Calculated properties

Compound, Case, Method, "Shortest B-Rh distance (adsorbate B, surface Rh) [Å]", "Shortest H-Rh distance (adsorbate H, surface Rh) [Å]", Maximum B–H bond distance in the adsorbate [Å]
BH3 adsorbed on Rh(111) precovered with 1.9 acac per nm², "1.57 nm² cell, acac: acetylacetonate", rev-vdW-DF2, 2.13, 1.82, 1.30